Computed values

crystal; space group; system; theory; remark; result; observed
Al2PAs; R-3m; (11-20) surface, film 16.4 angstroms in thickness; RPBE; -; density of electronic states g(E) within roughly 0.2 eV on either side of the Fermi level 0.356 states/eV per atom; -
ZrTiN; Pmn21; neutral Zr vacancy, 24-atom cell, from the pure elements; PET-OMat-S (machine-learned potential); -; defect formation enthalpy ΔHf 3.3 eV; -
WMoS2Te2; P3m1; neutral tungsten-on-molybdenum antisite defect (WMo), cell size N_atoms = 24; HSE06@PBE; -; "calculated largest spacing between adjacent energy levels near the Fermi level 0.863 eV; calculated highest occupied to lowest unoccupied eigenvalue gap 0.863 eV"; -
Bi2Sb2Se3Te2S; Pm; -; PBE+D3(BJ); -; V/N 28 Å^3/atom; -
Ga4TeSe3; Cm; sheet, 2 layers; r2SCAN+D3(BJ); -; cleavage energy 0.2 J m⁻²; -
SnGe3Si8; Cm; -; PET-OMat-S (machine-learned potential); -; elastic-constant Debye temperature TD 441.2 K; -
In3GaSe2S2; Pm; -; PBE+D3; -; me* 0.12 m_0; -
Mg2Ti3SnO10; Cm; -; PBEsol; doubtful; directionally averaged hole effective mass (harmonic mean) 1.158 m_0; -
Mg3Zn2HgO6; C2; (100) surface, film 14.7 angstroms in thickness; PBEsol; -; E_surf 1.1 J m⁻²; -
W3Ge2Si4; C2/m; substitutional gallium impurity at the silicon site (GaSi) (next to 1 Ge, 4 Si and 5 W), dopant: Ga, 25%; rev-vdW-DF2; -; density of electronic states g(E) within roughly 0.4 eV on either side of the Fermi level 0.265 states/eV per atom; -
BaSrTiMnO6; Pmmm; -; PBEsol; -; V/N 12 Å^3/atom; -
MoOSe; P213; neutral molybdenum-on-selenium antisite defect (MoSe), cell size N_atoms = 24; PBEsol; doubtful: the average over energy may be far from the value at the Fermi level itself, and can even change the other way; density of electronic states g(E) within roughly 0.4 eV on either side of the Fermi level 0.800 states/eV per atom; -
WMoSe2Te2; P-6m2; P substituting for Se, 12.5% P; PBE; doubtful; "M_tot per cell 0.000 Bohr magnetons; maximum atom-resolved spin moment 0.000 Bohr magnetons"; -
CaCl2; Fm-3m; (111) surface, film 3.8 angstroms in thickness; HSE06@PBE; -; calculated minimum direct energy gap 6.498 eV; bulk CaCl2 (Pnnm): band gap 10.5 eV (single crystal, XPS and quantum yield)
hcp Pd; P63/mmc; (0001) surface, 9.3 Å film; PBEsol; -; density of electronic states g(E) within roughly 0.2 eV on either side of the Fermi level 2.385 states/eV per atom; -
corundum V2O3; -; (0001) surface, film 9.5 angstroms in thickness; PBEsol; -; E_surf 1.9 J m⁻²; -
Ge5SSe2Te2; Cm; (010) surface, 4.0 Å film; optB88-vdW; -; ionization potential 5.2 eV; -
WMo3O12; Amm2; sheet, 1 layer; rev-vdW-DF2; doubtful; ionization potential 8.3 eV; -
Cd3HgSeS3; Pm; -; PBE; -; "mean nearest-neighbour (NN) distance of selenium for a coordination number of 4 2.660 Å; mean nearest-neighbour (NN) distance of sulfur for a coordination number of 4 2.582 Å"; -
Cd2Zn3O5; R3m; substitutional magnesium impurity at the zinc site (MgZn) (site 1 of 3), 1 in every 9 substituted; PET-OMat-S (machine-learned potential); -; energy of substitution -2.4 eV; -
ZnCd3S4; P-43m; -; MACE-MPA-0 (machine-learned potential); -; formation enthalpy -0.7 eV per atom; -
Cd2Ca2AsPCl2; Pmm2; -; PBE+D4; -; calculated Eg 0.2 eV; -
pyrite-type ZnSe2; Pa-3; (110) surface, film 6.6 angstroms in thickness; PBE+D3(BJ); -; ionization potential 5.0 eV; -
B1 PbS; -; (001) surface, film 15.0 angstroms in thickness; HSEsol; -; calculated Eg 1.3 eV; bulk PbS (Fm-3m): band gap 0.41 eV (bulk)
NiSi; -; (100) film, about 8 Å thick, with Ge for the outermost Si; PBEsol; -; workfunction 4.8 eV; -
Nb2WMo2; R-3m; (0001) surface, 4.6 Å film; r2SCAN; -; density of electronic states g(E) within roughly 0.2 eV on either side of the Fermi level 1.065 states/eV per atom; -
Ti4NbN5; C2/m; neutral nitrogen monovacancy (VN) (next to 2 Nb and 4 Ti), cell size N_atoms = 30; PBE; -; "mean outward relaxation of the nearest neighbours around the defect 0.056 Å; maximum displacement of a host atom from its unrelaxed position 0.078 Å"; -
LaGe2TaO8; I-4m2; -; SevenNet-l3i5 (machine-learned potential); -; "elastic tensor component C44 47.64 GPa; maximum zone-centre vibrational frequency of the computational cell 839.9 cm⁻¹; ν (Hill average) 0.339; longitudinal sound velocity vl (polycrystalline) 6.158 km/s; polycrystalline transverse sound velocity 3.038 km/s; elastic-constant Debye temperature TD 432.1 K"; -
CuCrS2; R3m; (11-20) surface, film 5.2 angstroms in thickness; vdW-DF2; -; workfunction 5.2 eV; -
Co; Fm-3m; (001) surface, film 14.0 angstroms in thickness; vdW-DF-cx; -; workfunction 4.5 eV; Co (fcc, Fm-3m): work function 5 eV
TiO2; Pnma; (001) surface, film 13.5 angstroms in thickness; PBE; -; electron affinity (EA) 3.9 eV; TiO2 (rutile, P42/mnm): electron affinity 4 eV (single crystal, vacuum-reduced n-type, derived using Au work function 4.9 eV, Au Schottky barrier height)
CrIBr2; -; 2D slab; HSE06; -; electron affinity (EA) 4.5 eV; -